First-principles data

- bare monoclinic HfO2(-111), O atom (bonded to H and C, and to Hf of the surface) of intact adsorbed hexafluoroacetylacetone (enol), coverage 0.76 per nm²: HSE06 ΔSCF on r²SCAN+rVV10 geometries (remark: its lab check passed, but had no case like this; at best metastable, as a reacted form is lower) O 1s XPS binding energy referred to the vacuum level of the surface before adsorption and calibrated to a single measured peak 539.19 eV, binding energy offset of the oxygen 1s photoemission peak from the substrate's own peak 3.71 eV
- hydroxylated (0001) surface of α-Al$_2$O$_3$ with a bridging OH density of 15.3 nm⁻², surface O atom (bonded to H and 2 Al, and to Ti of the adsorbate; donating 2 H bonds to O; 0.1 Å above the adsorbate-free surface's top heavy atom) beside intact adsorbed Ti(OiPr)4, at a coverage of 0.73/nm²: PBEsol ΔSCF on r²SCAN+rVV10 geometries (remark: its lab check passed, but had no case like this) O 1s XPS binding energy referred to the vacuum level of the surface before adsorption and calibrated to a single measured peak 535.57 eV, binding energy offset of the oxygen 1s photoemission peak from the substrate's own peak 1.23 eV